We ran transition-state theory on r²SCAN+rVV10 (no better than guessing on published processes) on the initial uptake of triethylaluminium after the inhibitor (dimethylamino)trimethylsilane (100 Pa; a layer with a one-molecule gap in each cell wherever it stays, which leaves SiOCH with none) on bare Cu(111) versus methylated amorphous SiO2 (a model of SiOCH), with 2.8 Si-CH3 and 1.4 OH per nm² (precursor at 10 Pa) (remark: this method missed its lab check on sticking probabilities; first steps on ideal surfaces, not a film's selectivity; one patch of a glass that a learned potential made; the slab may have a lower form; this approach missed its lab check on selectivity; uptake on Cu(111) may be too high) and found that its log10[uptake rate on Cu(111) / uptake rate on SiOCH] at 150 °C is 0.0, its log10[uptake rate on Cu(111) / uptake rate on SiOCH] at 250 °C is -0.1 and its log10[uptake rate on Cu(111) / uptake rate on SiOCH] at 350 °C is -0.3.
We ran r²SCAN ΔSCF on r²SCAN+rVV10 geometries on an O atom (bonded to C; O-C 1.14 Å; one of 3 alike) of intact adsorbed Mo(CO)6 on O-covered Mo(110) (0.50 ML, threefold sites, 2×1) (coverage 0.89 × 10¹⁴ cm⁻²) (remark: not checked against measurements; at best metastable, as a reacted form is lower) and found that its O 1s binding energy plus the adsorbate-free surface's work function, minus the 1s binding energy of O bonded to C in gaseous hexacarbonylmolybdenum is -1.92 eV, its initial-state part of the O 1s shift (relative to O bonded to C in gaseous hexacarbonylmolybdenum, after adding the adsorbate-free surface's work function) is -0.16 eV and its final-state (screening) part of the O 1s shift (relative to O bonded to C in gaseous hexacarbonylmolybdenum, after adding the adsorbate-free surface's work function) is -1.76 eV.
When an oxygen–indium divacancy in indium gallium zinc oxide [P2/m, no. 10] (In and O sites in an ordered cation arrangement, the In site with 6 O neighbours (mean distance 2.19 Å), the O site with 3 In + 1 Zn (mean distance 2.12 Å), net moment of 2 μB in charge state +1 and 1 μB in charge state 0) is calculated with DD-r²SCAN (remark: one charge is never the lowest (negative U); such values missed their lab check), the vertical optical emission energy, conduction band to defect, charge +1 before capture is 1.56 eV and the vertical photoionisation energy for hole release from charge state +1 is 2.52 eV.
We ran PBEsol (partly with r²SCAN force constants) + T-matrix and Boltzmann transport on a hydrogen interstitial defect in monoclinic zirconium oxide (N_defect = 1e20 cm^-3, charge state +1, free-carrier scattering omitted) (remark: the same calculation in r2SCAN missed its lab check on dopants that give free carriers; the defect's scattering is probably a little low; the host's anharmonic force constants fit less well than usual) and found that its defect contribution to the mean phonon scattering rate at 1.5 THz is 0.36 ns⁻¹, its defect contribution to the mean phonon scattering rate at 2 THz is 1.0 ns⁻¹, its defect contribution to the mean phonon scattering rate at 3 THz is 6.9 ns⁻¹, its defect contribution to the mean phonon scattering rate at 4 THz is 24 ns⁻¹, its defect contribution to the mean phonon scattering rate at 6 THz is 46 ns⁻¹ and its defect contribution to the mean phonon scattering rate at 8 THz is 56 ns⁻¹.
We ran DFT (r2SCAN) on a hydrogen interstitial defect in zinc(II) oxide and found that its net atomic charge of H from Bader analysis, defect charge state +1 is 0.53 e.
When tellurium incorporated on the oxygen sublattice in alpha-quartz silicon dioxide (spin state with total moment 1 μB for defect charge +3 and 2 μB for defect charge +2) is calculated with HISS (remark: it has rearranged away from the named sites; an unsure charge correction; the carrier changes its orbital on the way; such barriers missed their lab check, and real ones can be far lower), the classical hole capture barrier at charge +2 from the configuration coordinate diagram is 0.15 eV and the Marcus hole-capture barrier, q = +2 is 0.13 eV.
We ran ωB97M-V/SMD//B3LYP-D4 with no outer waters on aqueous-phase [Ru(C3H4N2)(OH)(H2O)4]2+ (octahedral, doublet, ligand bound by 1 ring N, protonated at ring N; ligand, in any protonation state: imidazole) and found that its HOMO energy is -9.299 eV, its ε_LUMO (orbital may be diffuse) is -0.718 eV, its implicit-solvent free energy of solvation is -868.0 kJ/mol and its μ (center-of-mass origin) is 5.69 D.
We ran HSE06-D3(BJ)//r²SCAN+rVV10 on the reaction NH3(g) → NH2* + H* (dissociative adsorption; NH2 goes to the Si atom and H to the Ge atom) at the two atoms of one dimer (bare Si and bare Ge) on otherwise H-covered Si(001)-2×1 (2.36 nm² cell) (remark: not checked against measurements) and found that its ΔE_ads before reaction (negative if bound) is -1.46 eV and its reaction energy relative to the separated reactants is -2.01 eV.
We ran r²SCAN with semicore states on an O atom (bonded to 3 In and 1 Zn at 1.97 to 2.50 Å) in indium zinc oxide (amorphous, 1 In per 1 Zn) (melt-quench model no. 1, without defects) (remark: such values missed their lab check; a learned potential made the glass) and found that its C_Q(¹⁷O) is -2.45 MHz.
When the gas-phase reaction TaHCl4 → TaCl3 + HCl is calculated with r²SCAN-D4//PBE0-D3(BJ) (remark: not checked against measurements; a ground state's spin is unsure), the reaction enthalpy at 298 K is 252.5 kJ/mol.
We ran PBE0-D3(BJ)//ωB97X-D3(BJ) on the gas-phase dissociative ionization e⁻ + RuMeF3 → RuF3 + CH3⁺ + 2 e⁻ (remark: not checked against measurements; a ground state's spin is unsure) and found that its thermochemical threshold E_th(0 K) is 12.03 eV.
When a substrate-free HfO2 film with a thickness of 4 cation layers, cut parallel to the (100) plane of the polar Pca21 crystal (bare slab, in-plane cell relaxed, areas taken before relaxation, polar axis [001]) is calculated with HSE06 on r²SCAN+rVV10 geometries (remark: not checked against measurements; the film left that phase as it relaxed, and what it became depends on the search; the k-mesh can miss a band edge), the two-surface average ionization energy (IE) is 9.34 eV, the mean electron affinity of the two faces is 3.38 eV and the calculated bandgap energy (counting any surface states) is 5.96 eV.